At the rVV10 level, C2H6Mg (P21/c) shows a mean electron effective mass of 0.47 m_e.
According to HSE06, SrSnO₃ (P4/mbm) has a calculated band gap of 3.3 eV. Experiment gives SrSnO3 (Pnma) a band gap of 3.93 eV.
At the r2SCAN level, InGa₄Al₂As₇ (R3m) shows a mean electron effective mass of 0.06 m_e.
At the GAM level, CaVNO2 (I4/mcm) shows a formation energy of -1.5 eV/atom.